Calculated properties

Ta2PSbS2 (Cm), +1.5% shear deformation between [010] and [100]; PET-OMAD-S (machine-learned potential); strain-induced change in total energy 0.987 meV atom⁻¹; stress in shear 1.061 GPa
Sc2CO (R-3m), (0001) plane strained biaxially by +1.6%; r2SCAN meta-GGA; strain-induced change in total energy 7.371 meV atom⁻¹; average of the two in-plane principal stresses (tension taken as positive) 6.255 GPa
In4P2AsSb (R3m), (0001) plane strained biaxially by +0.8%; GFN1-xTB (tight binding); strain-induced change in total energy 1.030 meV atom⁻¹; average of the two in-plane principal stresses (tension taken as positive) 0.719 GPa
ZrSn4S10 (P-3m1), -0.8% biaxial strain in the (0001) plane; PET-OMat-S+D3(BJ) (machine-learned potential); strain-induced change in total energy 1.498 meV atom⁻¹; average of the two in-plane principal stresses (tension taken as positive) -1.373 GPa
Ge3Si (P-6m2), +1.5% [0001] uniaxial strain; r2SCAN meta-GGA; strain-induced change in total energy 2.370 meV atom⁻¹; σ (uniaxial, tension positive) 2.485 GPa
Al3PAs2 (I-4m2), +2.25% [100] uniaxial strain; r2SCAN meta-GGA; strain-induced change in total energy 4.176 meV atom⁻¹; σ (uniaxial, tension positive) 2.681 GPa
Cd6S3SeTe2 (P3m1), (0001) plane strained biaxially by +1.5%; DFT (PBE); strain-induced change in total energy 2.545 meV atom⁻¹; average of the two in-plane principal stresses (tension taken as positive) 1.057 GPa
Cd5S2SeTe2 (R3m), -2% biaxial strain in the (0001) plane; DFT (PBEsol); strain-induced change in total energy 6.526 meV atom⁻¹; average of the two in-plane principal stresses (tension taken as positive) -1.670 GPa
W3MoS8, sheet, -2% uniaxial strain in its plane, at right angles to a shortest lattice vector; Stillinger-Weber (force field); strain-induced change in total energy 4.192 meV atom⁻¹; σ_2D (uniaxial, tensile positive) -2.385 N/m
Ta2O5 (Pbam), (001) plane strained biaxially by -3%; DFT (PBEsol); strain-induced change in total energy 8.644 meV atom⁻¹; average of the two in-plane principal stresses (tension taken as positive) -2.621 GPa
Sc2Ge2Se2S3 (P3m1), -0.5% biaxial strain in the (0001) plane; r2SCAN+rVV10; strain-induced change in total energy 0.454 meV atom⁻¹; average of the two in-plane principal stresses (tension taken as positive) -0.672 GPa
Nb2O5 (Pbam), +1% [010] uniaxial strain; CHGNet 0.3.0 (machine-learned potential) (remark: doubtful: it relaxed to a cell whose proportions differ from the given one's by over 8%); strain-induced change in total energy 0.075 meV atom⁻¹; σ (uniaxial, tension positive) 0.138 GPa